Formula	Space group	System	Functional	Remark	Result
In–N bond cleavage in In(OH)2(H2O)-NH2 (a cluster model of InN) by HBr in aqueous solution	-	3 additional explicit water molecules, 1 M preassociated etchant, incoming ligand binds to the metal first	B3LYP-D4/C-PCM	this method missed its lab check; the metal has fewer neighbors than in many solids, so may react far more easily than its film; the metal may hold too few waters; ωB97M-V's barriers on metals are below measured ones	Gibbs free energy at 25 °C of the upper point relative to the lower point (points taken from the ωB97M-V barrier) 47.0 kJ mol⁻¹
dissociative electron capture by gaseous IrOI to give IrO + I⁻	-	-	PBE0-D3(BJ)//ωB97X-D3(BJ)	not checked against measurements; a ground state's spin is unsure	0 K thermochemical limit for the reaction -0.16 eV
silicon	-	zinc on a lattice site next to germanium on a lattice site, charge +1, spin 3/2, about C3v symmetry, nucleus: Si with 3 Si at 2.34 Å and 1 Zn at 2.44 Å, 2.44 Å from the atom with the most spin, mean of 3 alike	HSE	the ground state is unsure; probably depends on the cell's size; sensitive to the k-mesh; the isotropic part lacks core polarization	²⁹Si principal hyperfine coupling constant (smallest in magnitude) -6.94 MHz; ²⁹Si A-tensor principal component of second-largest magnitude -7.00 MHz; ²⁹Si principal hyperfine coupling constant of largest magnitude -37.6 MHz
amorphous Al2O3 bearing 7.2 OH groups per square nanometer	-	N atom (bonded to 2 H and C, and to Al of the surface) of intact adsorbed MeNH2, adsorbate coverage of 0.90 per nm²	r2SCAN ΔSCF on r2SCAN+rVV10 geometries	one small patch, and a learned potential made the glass; the surface is metastable, as it has a lower form	N 1s core ionization energy (relative to the vacuum level of the surface with no adsorbate, calibrated using one experimental peak) 406.20 eV
amorphous In-Zn oxide (In:Zn = 1:1)	-	O atom (bonded to 3 In and 1 Zn; 3.52 Å from the defect) at interstitial H (charge +1; as a hydroxyl; nearest metals Zn at 2.4 Å, In at 2.5 Å, Zn at 2.6 Å, In at 2.7 Å and Zn at 2.7 Å)	r²SCAN	such values missed their lab check; a learned potential made the glass; includes a lasting rearrangement of the glass	nuclear quadrupole coupling constant C_Q of ¹⁷O -1.66 MHz; asymmetry ηQ of the quadrupole coupling tensor 0.83
two-atom system of uncharged C and Pt in free space	-	lowest electronic state found, relative to the separated-atom limit	scalar-relativistic MP2	not checked against measurements	pair interaction energy at an interatomic distance of 0.5 Å 722.0 eV; pair interaction energy at an interatomic distance of 0.6 Å 403.0 eV; pair interaction energy at an interatomic distance of 0.7 Å 225.7 eV
interstitial O in non-crystalline InGaZnO4	-	at a site where it rests at charge 0 as a peroxide ion, with O bonded to Ga at 1.84 Å, In at 2.18 Å, and O bonded to Zn at 1.98 Å, Zn at 2.02 Å, Fermi level at the conduction band minimum, against ½O2	HSE	a learned potential made the glass; not checked against measurements, and a related check on crystals missed; a single hole may be bound too weakly; one site in one model	defect formation energy, q = -1 0.39 eV
quartz (silica)	#154	iron incorporated on the silicon sublattice, charge -2, spin 2, about C2 symmetry, nucleus: O with 1 Si at 1.55 Å and 1 Fe at 1.95 Å, 1.95 Å from the atom with the most spin, mean of 2 alike	r2SCAN on HSE06 geometries	-	e²qQ/h for ¹⁷O -2.50 MHz; Voronoi spin population of the atom 0.075 electrons
CH3C(C)CHC(C)CH2* fragmentation step giving CH3C(C)CH* + CH2CC* on an Ru(10-15) slab	-	-	RPBE//rev-vdW-DF2	not checked against measurements	reaction energy for separately adsorbed reactants and products 0.02 eV
octafluorocyclobutane adsorbed on bare bixbyite In2O3(111)	-	coverage 0.56 per nm², intact	ωB97M-V//r2SCAN+rVV10	not checked against measurements	E_ads (negative for stable adsorption) -0.62 eV
the reaction CH2CHCH2* → CH2CHCH* + H* on Al/Ni-terminated NiAl(110)	-	-	rev-vdW-DF2	not checked against measurements	reaction energy for separately adsorbed reactants and products 0.18 eV
elementary step SiF3CH3* + * → CH3* + SiF3* on tetragonal MoSi2(112) with Si termination	-	-	optB88-vdW//rev-vdW-DF2	the same calculation in rev-vdW-DF2 missed its lab check	activation energy from the adsorbed reactant 1.61 eV; transition-state energy referenced to the vapour-phase reactant 1.22 eV
a single Rh adatom on Cu(110)	-	-	transition-state theory on RPBE with r2SCAN+rVV10's prefactor	the same calculation in r2SCAN+rVV10 missed its lab check on barriers	surface-diffusion hop rate per path, lowest-barrier direction, 25 °C 900000 s⁻¹; surface-diffusion hop rate per path, lowest-barrier direction, 100 °C 1.8e+07 s⁻¹; surface-diffusion hop rate per path, lowest-barrier direction, 250 °C 5.2e+08 s⁻¹; surface-diffusion hop rate per path, lowest-barrier direction, 400 °C 3.4e+09 s⁻¹
Ba-doped SrTiO3 perovskite (3 Ba replacing Sr per 8 f.u.)	-	one special quasirandom structure, stress-free, monoclinic Cm	r2SCAN+rVV10	not checked against measurements	mean Ba–X distance (X = bonded atom) 2.815 Å; length of the shortest bond to any barium atom 2.747 Å; ECN of Ba 11.9; maximum Ba displacement from the ideal position 0.06 Å; mean Sr–X distance (X = bonded atom) 2.759 Å; length of the shortest bond to any strontium atom 2.678 Å
the second transition state in the aqueous cleavage of the Si-O bond of Si-OH at a corner of the cube Si8O12, whose other corners bear H (a cluster model of SiO2) by HF with H3O⁺	-	3 further explicit waters, etchant at 1 mol/L, its parts already together, associative path; at this point: H transfer	ωB97M-V/SMD//B3LYP-D4	-	bond order (Wiberg) of the Si–O linkage to the departing fragment 0.53; intrinsic atomic orbital partial charge on the central silicon atom 1.90 e; partial charge on the leaving oxygen from intrinsic atomic orbital analysis -0.77 e
reaction Ti(N(CH3)2)3(Cp)* → Ti(CH3NCH2)(N(CH3)2)2(Cp)* + H* on Al-terminated γ-TiAl(110)	-	-	rev-vdW-DF2	-	C-H separation at the saddle point for the dissociating bond 1.51 Å; magnitude of the imaginary frequency at the transition state in the rigid-slab approximation 1091 cm-1; total net Bader charge of the adsorbed species in the TS geometry -1.10 e; ZPE(TS) − ZPE(reactant state) -0.20 eV
zinc blende Al0.75Sc0.25N with Zr on 18.8% of the cation sites and compensating vacancies on 6.25% of the cation sites	-	stress-free, one quasi-random Al24Sc12Zr9N48 cell	LDA	the same calculation in HSE06 missed its lab check	calculated band gap (counting any defect levels) 1.5 eV
CHCHC adsorbed on Al-terminated θ-CuAl2(001)	-	-	RPBE//rev-vdW-DF2	the same calculation in rev-vdW-DF2 missed its lab check	formation energy with CH4(g) and H2(g) as reference states 4.37 eV
gallium nitride	-	germanium incorporated on the nitrogen sublattice, M_tot = 1 μ_B at q = +4, M_tot = 2 μ_B at q = +3, metastable state at q = +4	r²SCAN	it has rearranged away from the named sites; one charge is never the lowest (negative U); the same atoms are lower as another defect; the spin is unsure; a lower electronic state was found; one vibration describes it poorly; one charge would lose its carrier to a band; such barriers missed their lab check, and real ones can be far lower	hole capture barrier Eb (classical, CCD, initial charge state q = +3) 0.54 eV
the gas-phase dissociative ionization e⁻ + GaMe2(O2CH) → GaMe2 + O2CH⁺ (rearranged) + 2 e⁻	-	-	r2SCAN-D4//ωB97X-D3(BJ)	not checked against measurements	0 K thermochemical limit for the reaction 12.58 eV
AlCl3 adsorbed on bare Al(111)	-	coverage 0.91 per nm², intact	rev-vdW-DF2	the same calculation in r2SCAN+rVV10 missed its lab check	ΔE_ads relative to ½ Al2Cl6(g) -0.67 eV
diniobium carbide	#62	-	RPBE//rev-vdW-DF2	not checked against measurements	formation enthalpy at 298 K including harmonic vibrational contributions -0.530 eV atom⁻¹
iridium	#225	substitutional Al on the Ir site at the (111) intrinsic stacking fault	r²SCAN	not checked against measurements	E_seg at the site nearest the fault plane, negative for binding -0.316 eV
cerium-doped Hf0.5Zr0.5O2 in the polar Pca2_1 phase, Ce on 3.12% of cation sites	-	zero stress, single Zr16Hf15CeO64 SQS, lowest-energy unconstrained switching path found, 32 f.u. reversed	LDA	not checked against measurements; its saddle is one of uniform reversal	activation barrier for ferroelectric switching 46.0 meV per formula unit
hydroxylated monoclinic HfO2(-111), with 2.3 terminal OH and 2.3 bridging OH per nm²	-	F atom (in F4HMoO; bonded to Mo; one of 2 alike) of the adsorbed product of the step O-MoF5* + H2O → O-MoF4(OH)* + HF (earlier: MoF6 binds at O-H and loses F as HF), coverage 0.76 per nm²	r2SCAN ΔSCF on r2SCAN+rVV10 geometries	not checked against measurements; the product may have lower forms	F 1s XPS chemical shift referenced to the F atom bonded to Mo in the free MoF6 molecule -2.73 eV; F 1s CLS in the initial-state approximation, relative to F bonded to Mo in isolated MoF6 molecules -1.50 eV; final-state contribution to the F 1s core-level shift relative to F bonded to Mo in gas-phase MoF6 -1.23 eV
the gas-phase dissociation acac → CH3CCHC(O)CH3 + O	-	parent molecule: the neutral radical of the acetylacetonato ligand	r2SCAN-D4//ωB97X-D3(BJ)	not checked against measurements	bond cleavage energy at 0 K 5.47 eV
wurtzite GaN with Mg on 16.7% of the cation sites and Si on 16.7% of the cation sites	-	stress-free, one quasi-random Ga32Mg8Si8N48 cell	HSE	not checked against measurements	a-axis lattice constant 3.171 Å; c-axis lattice parameter 5.127 Å
the gas-phase dissociative ionization e⁻ + SnH(OH)2 → Sn(OH)2⁺ + H + 2 e⁻	-	-	B2GP-PLYP-D3(BJ)//ωB97X-D3(BJ)	not checked against measurements	0 K thermochemical limit for the reaction 10.27 eV
[In(SO4)2(H2O)4]⁻ in aqueous solution	-	octahedral, singlet, ligand bound by 2 sulfuryl O; ligand, in any protonation state: sulfate	B3LYP-D4/C-PCM with no outer waters	-	largest harmonic wavenumber 3774 cm-1
4H-silicon carbide	-	missing carbon atom next to phosphorus incorporated on the silicon sublattice, ground-state structure at each charge state q	DD-r2SCAN	its two charges lie on unlike sites or axes; not checked against measurements	(+1/0) defect level above the top of the valence band 2.25 eV; pressure dependence of the (+1/0) level above EV, d(ET − EV)/dP -1 meV/GPa; d[EC − ε(+1/0)]/dP 4 meV/GPa
polar orthorhombic (Pca21) HfO2 with Bi on 6.25% of the cation sites and compensating vacancies on 1.56% of the O sites	-	stress-free, one quasi-random Hf30Bi2O63 cell, single domain, axis 1 the long one and 3 along the polarization as counted from fluorite	r²SCAN	not checked against measurements	elastic tensor component C11 344 GPa; elastic tensor component C22 378 GPa; elastic tensor component C33 381 GPa; elastic tensor component C23 125 GPa; elastic tensor component C13 101 GPa; elastic tensor component C12 131 GPa
HZO	#7	hydrogen at an interstitial site next to fluorine incorporated on the oxygen sublattice, ordered alloy, ground-state structure in each charge state	HSE	not checked against measurements	relaxation volume in charge state 0 2.7 Å^3; slope of the defect formation energy versus biaxial strain in the (001) plane (tensile positive) for charge state 0 -11 meV/%; formation energy change per unit tensile strain under [100] uniaxial stress, defect charge 0 10 meV/%